Computed values

According to r2SCAN on r2SCAN+rVV10 geometries, a C atom (bonded to H, 2 C and Mo; one of 2 alike) of intact adsorbed Mo(C6H6)2 on O(2×2)/Ru(0001) surface with hcp-site O at 1/4 ML coverage (coverage 0.99 × 10¹⁴ cm⁻²) (remark: partly dissociated, with a bond stretched by over 18%; at best metastable, as a reacted form is lower; a bond of the surface opens) has a Bader effective charge of carbon in the ground state of -0.24 e, a q_Bader(C) with the core hole (hole charge included) of -1.27 e, a core-hole-induced increase in the adsorbate's Bader electron count (overestimates CT) of 0.84 and a difference between the highest and lowest initial-state C 1s shifts of like atoms of 0.20 eV.